First-principles data

Q: What does optB88-vdW give for a sheet of HfZr4Se10 (C2/m) (2 layers)?
A: The IP is 5.85 eV.

Q: What does HSE06 give for the neutral Rh vacancy (VRh) (site 3 of 5) in Rh₁₄CuAl intermetallic (#123) (supercell of 32 atoms)?
A: The electronic DOS in a window of about ±0.4 eV centered on the Fermi energy is 0.847 states/eV per atom.

Q: What does OFR2 give for a neutral N vacancy (site 3 of 3) in Mg2MnGaN4 (Pmn21) (32-atom cell, from the pure elements) (remark: doubtful: it includes the strain energy of another functional's geometry)?
A: The defect formation energy is 2.19 eV.

Q: What does HSE12s give for the (11-20) face of RbNbCl₆ (rubidium niobium chloride) (#166) (4.8-Å-thick slab)?
A: The theoretical lowest direct bandgap is 3.700 eV.

Task: estimate the GGA-PBEsol result for HfNi2Te3 (C2/m).
Answer: softest optical mode frequency at q = 0 (negative if unstable) 49.80 cm-1

Q: What does HISS give for Zn₂Si₃₃C₃₅ (#146) (two widely spaced dopants) (remark: doubtful: it includes the strain energy of another functional's geometry)?
A: The pairwise interaction energy ΔE_int (positive = repulsive) is 0.136 eV.

Task: estimate the HSE06 result for a neutral Pd antisite on the La site (PdLa) in BaLaPd₂Sb₂ (barium lanthanum palladium antimonide) (#164) (24-atom host supercell, chemical potentials taken from the elemental phases) (remark: doubtful: it includes the strain energy of another functional's geometry).
Answer: defect formation energy 4.65 eV

Q: What does GAM give for the neutral Ga vacancy (VGa) in IrPdCuGa intermetallic (#216) (32-atom host supercell, chemical potentials taken from the elemental phases)?
A: The defect formation energy is 4.56 eV.

Q: What does r²SCAN give for HgFeC₄N₄S₄ (#82)?
A: The maximum site-projected spin moment is 3.361 Bohr magnetons.

Task: estimate the HSE03 result for Pb₄SnS₄Se (#8).
Answer: theoretical lowest direct bandgap 0.531 eV

Q: What does r²SCAN give for the neutral In vacancy (VIn) in Sc₁₀In₃Sb₃ (scandium indium antimonide) (#189) (32-atom host supercell, chemical potentials taken from the elemental phases)?
A: The defect formation energy is 2.77 eV.

Task: estimate the HSE06 result for the neutral Hf self-interstitial (Hfᵢ) in HfIn₂ intermetallic (#123) (24-atom supercell, Hf-rich conditions) (remark: doubtful: it includes the strain energy of another functional's geometry).
Answer: defect formation energy 0.50 eV

Q: What does GGA-PBEsol give for the (001) face of Na₂CdSiSe₄ (#121) (9.9-Å-thick slab)?
A: The surface energy is 0.74 J m⁻².

Q: What does r²SCAN give for a Br-for-Se substitution (BrSe) (next to 2 Cd and 2 Hg) in MgCd₂HgSe₄ (magnesium cadmium mercury selenide) (#25) (1-in-16 replacement)?
A: The lattice parameter a is 4.347 angstrom, the cell length b is 8.647 angstrom, the cell parameter along the c axis is 6.157 angstrom, the ⟨d_NN⟩ (dopant site, 4-fold coordination) is 2.968 angstrom and the relative variation of the volume per atom is 1.993 %.

Q: What does r2SCAN+D3(BJ) give for Al substituting for Zn in Ba2ZnNAs (P21/m) (1 in 8)?
A: The theoretical widest DOS gap near the Fermi level E_F is 0.838 eV and the theoretical gap between the highest occupied and lowest unoccupied levels is 0.000 eV.

Q: What does MACE-MPA-0 (machine-learned potential) give for a S-for-O substitution (SO) in SrIn₂O₄ (strontium indium oxide) (#227) (1-in-16 replacement)?
A: The energy of substitution is 2.45 eV.